Zn2NiPt6 (Fmmm), (001) face, 11.7 Å thick film | GGA-PBEsol | DOS near EF (about ±0.2 eV) 0.967 states/eV per atom
Al3Co2Nb (P4/mmm) | LDA | DOS near EF (about ±0.2 eV) 0.565 states/eV per atom
Sn4CuAuCo2 (P-3m1), (10-10) face, 10.5 Å thick film | GGA-PBEsol | DOS near EF (about ±0.2 eV) 0.731 states/eV per atom
NiPt3Ta (C2/c), (001) face, 8.9 Å thick film | r2SCAN+rVV10 | DOS near EF (about ±0.2 eV) 0.966 states/eV per atom
CoZr2Sc (Pnma), (001) face, 8.5 Å thick film | r²SCAN | DOS near EF (about ±0.2 eV) 1.317 states/eV per atom
In3IrCa3Ge2 (P-62m) | optB88-vdW | DOS near EF (about ±0.2 eV) 0.612 states/eV per atom
Ga2Ru2La2C, thin film exposing the (100) face, around 13 Å in thickness, indices relative to the ordered structure's axes, outermost Ga exchanged for Al | r²SCAN | DOS near EF (about ±0.2 eV) 0.591 states/eV per atom
Al4RhY2Ge2 (I4/mmm), (100) face, 8.3 Å thick film | HISS | DOS near EF (about ±0.2 eV) 0.368 states/eV per atom
TaSe4 (P4/mcc) | r²SCAN | DOS near EF (about ±0.2 eV) 0.239 states/eV per atom
Co5Ta (Cmmm), (100) face, 3.6 Å thick film | HSE | DOS near EF (about ±0.2 eV) 0.377 states/eV per atom | largest atomic spin magnetic moment 2.269 μB
AuNb8 (I4/mmm), (110) face, 6.8 Å thick film | LDA | DOS near EF (about ±0.2 eV) 1.325 states/eV per atom
Sc7Y3 (C2/m), (100) face, 8.3 Å thick film | SG4 | DOS near EF (about ±0.2 eV) 2.182 states/eV per atom
Cu2Al, (001) film, about 11 Å thick, with Sn for the outermost Al | HISS | DOS near EF (about ±0.2 eV) 0.245 states/eV per atom
LaPd2Ga (R-3m), (11-20) surface, 8.8 Å film | GGA-PBEsol | DOS near EF (about ±0.2 eV) 0.646 states/eV per atom
Cu4Ni2Ca (I4/mmm) | HSE | DOS near EF (about ±0.2 eV) 0.320 states/eV per atom
Sc5AsSe4 (Immm), (100) face, 7.6 Å thick film | MGGAC | DOS near EF (about ±0.2 eV) 0.604 states/eV per atom
β-niobium subcarbide (P-31m), (10-10) face, 10.9 Å thick film | GGA-PBEsol | DOS near EF (about ±0.2 eV) 0.608 states/eV per atom
Sn2Al2Sr3 (Immm) | r2SCAN+SOC | DOS near EF (about ±0.2 eV) 0.272 states/eV per atom
PtV3Zr2 (P63/mmc), (10-10) face, 13.2 Å thick film | GGA-PBEsol | DOS near EF (about ±0.2 eV) 1.249 states/eV per atom
TaMgGe, thin film exposing the (001) face, around 14 Å in thickness, indices relative to the ordered structure's axes, outermost Mg exchanged for Al | HSE | DOS near EF (about ±0.2 eV) 0.368 states/eV per atom
ZnPdRhFe (F-43m), (110) face, 4.2 Å thick film | r²SCAN | DOS near EF (about ±0.2 eV) 0.524 states/eV per atom | spin polarization near EF -42.85 % | largest atomic spin magnetic moment 3.499 μB
Mn2TaB4 (Immm), (010) face, 6.2 Å thick film | vdW-DF2 | DOS near EF (about ±0.2 eV) 0.509 states/eV per atom | spin polarization near EF -2.54 % | largest atomic spin magnetic moment 2.371 μB
Ta2TiGe6, thin film exposing the (001) face, ~14 Å thick ({0001} of the parent hexagonal lattice), outermost Ta replaced by Mo | GGA-PBEsol | DOS near EF (about ±0.2 eV) 0.661 states/eV per atom
IrRh2CoAl4 (R-3m), (10-10) surface, 6.0 Å film | HSE | DOS near EF (about ±0.2 eV) 0.249 states/eV per atom | spin polarization near EF -2.15 % | largest atomic spin magnetic moment 1.820 μB